Computed values

According to MACE-MPA-0 (machine-learned potential), HgGeO₃ (R3̄c) has a V/N of 11.4 Å³ per atom.
According to PET-OMat-S (machine-learned potential), Pt₅Nb₄ (I4/mmm) has a V/N of 16.6 Å³ per atom.